DFT results

Q: What does r2SCAN+rVV10 give for Pt(111)/Y2SiO5(11-1) (remark: this method failed a lab check: work of separation)?
A: The work of separation is 1.24 J/m².

Q: What does r2SCAN+rVV10 give for Ir(111) on ScN(001) (rock salt structure) (remark: this method failed its lab check)?
A: The work of separation is 2.33 J/m², the work of adhesion (at most twice the metal's surface energy) is 2.33 J/m² and the contact angle is 102 degrees.

Task: estimate the HSE06 result for Ge(001)/NiGe(010) heterointerface with Te atoms occupying Ge sites (1.55×10¹⁴/cm²) (remark: a lone dopant may differ; an idealized interface; the same calculation in r2SCAN failed its lab check).
Answer: energy relative to the main interface site (in place of Ge, in the interior of Ge) 1.36 eV, energy relative to the main interface site (in place of Ge, in the third atomic layer of Ge) 0.48 eV, energy relative to the main interface site (in place of Ge, in the second atomic layer of Ge) 0.00 eV, energy relative to the main interface site (in place of Ge, in the first atomic layer of Ge) 0.06 eV and energy relative to the main interface site (in place of Ge, in the interior of NiGe) 0.49 eV

Task: estimate the r2SCAN with HSE06 band edges result for the InAlAs2(001)–Fe3Si interface (remark: this method failed a lab check: a barrier's change between two contacts on one III–V crystal; this method failed a lab check: a barrier's change between two nitrides or other such compounds on Si or Ge).
Answer: electron barrier 0.45 eV and hole barrier 0.91 eV

Q: What does a dielectric-dependent hybrid + spin-orbit coupling give for a Sr0.5Pb0.5SnO3/Ba0.5Sr0.5Hf0.75Ti0.25O3 heterostructure, (001) orientation, at the in-plane lattice constant of Sr0.5Pb0.5SnO3 (remark: this method failed a lab check: barrier for electrons)?
A: The electron barrier from the first layer into the second is 0.684 eV.

Q: What does r2SCAN+rVV10 give for P-3m1 SiTe2(01-11) on I-42m Cu2CdSnS4(001) (remark: this method failed a lab check: work of separation)?
A: The work of separation is 0.35 J/m².

Task: estimate the r2SCAN+rVV10 result for ZnGeAs2(110)/In2Se3(10-10).
Answer: work of separation 0.65 J/m², shortest distance across 2.39 Å and interface dipole -0.19 eV

Q: What does HSE06 + spin-orbit coupling give for In0.1875Al0.8125As/In0.5Ga0.5As0.5625P0.4375 on InP(001)?
A: The electron barrier from the first layer into the second is -0.543 eV, the hole barrier from the first layer into the second is -0.227 eV, the computed first layer's gap is 1.753 eV and the computed second layer's gap is 0.983 eV.

Task: estimate the r2SCAN+rVV10 result for Nb(100)/PdCu3(100).
Answer: work of separation 3.84 J/m², shortest distance across 2.52 Å and contact potential -1.25 eV

Q: What does HSE06 + spin-orbit coupling give for an AlGaN (Al content 18.75%)/AlGaN (Al content 31.25%) heterostructure, (0001) orientation, at the in-plane lattice constant of GaN (remark: this method failed a lab check: barrier for holes)?
A: The hole barrier from the first layer into the second is 0.082 eV.

Task: estimate the r2SCAN+rVV10 result for Ca2Ta2O7(110)/GeS(001).
Answer: work of separation 0.78 J/m², shortest distance across 1.83 Å and interface dipole -0.82 eV

Task: estimate the r2SCAN+rVV10 result for TaSe3(001)/YbPd(110).
Answer: work of separation 1.77 J/m², shortest distance across 2.48 Å and contact potential 2.40 eV

Q: What does r2SCAN+rVV10 with HSE06 band edges give for ZnAl2Se4(100)/Ba3As2O8(01-15)?
A: The valence offset (film less substrate) is 1.19 eV and the conduction offset (film less substrate) is -1.85 eV.

Task: estimate the r2SCAN+rVV10 with HSE06 band edges result for Ni3Se2(01-12) on a Si2CN4(100) substrate (remark: this method failed a lab check: a barrier's change between two metals on one substrate).
Answer: electron barrier 3.80 eV and hole barrier 1.97 eV

Task: estimate the r2SCAN with HSE06 band edges result for the InP(001)–Bi interface (remark: this method failed a lab check: a barrier's change between two contacts on one III–V crystal; this method failed a lab check: a barrier's change between two nitrides or other such compounds on Si or Ge).
Answer: electron barrier 0.44 eV and hole barrier 0.90 eV

Q: What does r2SCAN+rVV10 with HSE06 band edges give for BiOF(001)/TiCoSb(100)?
A: The valence offset (film less substrate) is -2.94 eV.

Task: estimate the r2SCAN+rVV10 with HSE06 band edges result for 1T'-MoTe2(001) on a B6As(01-12) substrate (remark: this method failed a lab check: a barrier's change between two metals on one substrate).
Answer: electron barrier 1.12 eV and hole barrier 2.27 eV

Q: What does r²SCAN give for an interstitial copper atom at the interface of AlN grown on (0001)-oriented GaN (2.85×10¹⁴/cm²)?
A: The segregation energy (from the interior of GaN) is 0.24 eV, the segregation energy (from the interior of AlN) is -0.58 eV and the partition energy (inside AlN less inside GaN) is 0.81 eV.

Q: What does r2SCAN+rVV10 with HSE06 band edges give for P42/mnm SnO2(100) on Cmc21 Rb2Se3(110)?
A: The valence offset (film less substrate) is -2.87 eV and the conduction offset (film less substrate) is -1.56 eV.

Q: What does r²SCAN give for the β-Ga2O3(100)–Ta2Co interface?
A: The interface energy is -0.11 J/m².

Q: What does r2SCAN+rVV10 give for Ta3Al2C(100)/Zr3GeO8(001) (remark: this method failed a lab check: work of separation)?
A: The work of separation is 2.36 J/m².

Task: estimate the r2SCAN+rVV10 with HSE06 band edges result for ZrS3(001)/MoO3(100).
Answer: valence offset (film less substrate) 2.56 eV and conduction offset (film less substrate) 1.32 eV

Q: What does r2SCAN+rVV10 give for VTc(110)/CoSi(110)?
A: The work of separation is 4.53 J/m², the shortest distance across is 2.32 Å and the contact potential is -0.40 eV.

Q: What does r²SCAN give for F_i at the NiSi0.5Ge0.5(10-1)/Si0.5Ge0.5(111) interface (1.88×10¹⁴/cm²) (remark: another sort of site lies lower; the Fermi level reaches a band edge; a lone dopant may differ; an idealized interface; this method failed its lab check)?
A: The shift of the electron barrier (doped less clean) is 0.25 eV.